First-principles data

- MgAl2O4 spinel (Fd-3m), Zn substituting for Al, 1 in 16: r2SCAN total spin moment per cell 1 μB, largest on-site spin moment 0.155 μB
- NaCeSe₂ (R3̄m, no. 166), neutral vacant Ce site, supercell of 28 atoms: PBEsol+SOC (remark: doubtful: the moment doesn't fit the electron count, so bands are partly filled on this k-mesh) total spin moment per cell 2.571 μB, largest on-site spin moment 0.458 μB, largest magnitude of the atomic orbital moment μL 0.517 μB
- pyrite-type PbO₂, Ru on the Pb site, 1 in every 8 substituted: r²SCAN+rVV10 (remark: doubtful: the moment doesn't fit the electron count, so bands are partly filled on this k-mesh) total spin moment per cell 2.469 μB, largest on-site spin moment 1.531 μB
- NaZnSO₄F (C2/c, no. 15), N on the O site (site 2 of 2), 1 in every 16 substituted: PBEsol total spin moment per cell 1 μB, largest on-site spin moment 0.468 μB